{"compound": "6-atom iron cluster adsorbed on the α-cristobalite SiO2(101) surface bearing 2.4 trimethylsiloxy and 2.4 OH groups per nm²", "system": "lowest-energy isomer identified, without surface reaction", "method": "PBEsol", "remark": "the same calculation in r2SCAN+rVV10 missed its lab check; may include a change of the surface itself; an atom lies within the surface; includes the cost of raising sunken adatoms to the surface; rests on an intact structure that is metastable against reacting with the surface", "E_b = [n E_adatom/slab − E_cluster/slab − (n − 1) E_slab]/n [eV]": 2.54, "energy cost of splitting off one atom as an isolated adatom [eV]": 3.03}